Calculated properties

We ran PET-MAD-S 1.6 (machine-learned potential) on tetragonal NbTi5C3N3 in #99 and found that its shear modulus (Hill average) is 171.6 GPa, its Young's modulus (Hill average) is 422.0 GPa, its elastic constant C11 is 474.4 GPa, its elastic constant C12 is 192.2 GPa, its elastic constant C13 is 112.0 GPa and its elastic constant C33 is 559.7 GPa. We ran HSE06 on BaZnO2 in Cmcm and found that its calculated smallest direct gap is 3.848 eV. When tetragonal Nb2Zn in #140 is calculated with PET-OMat-S (machine-learned potential), the energy of formation is 0.04 eV/atom. When tetragonal MgSc2SnN4 in #121 is calculated with HSE12s, the lowest optical phonon at the zone centre (negative if imaginary) is 204.1 cm⁻¹.